{"formula": "InAl2N3", "sg": "P-3m1", "case": "at 1.5 GPa", "xc": "PBEsol", "remark": "without LO-TO splitting", "highest Γ-point phonon frequency [cm⁻¹]": 706}
{"formula": "Ru₃AgNi₂", "sg": "P3m1", "xc": "PET-OMat-S (machine-learned potential)", "min. optical phonon freq. at Γ (imag. as negative) [cm⁻¹]": 54.75}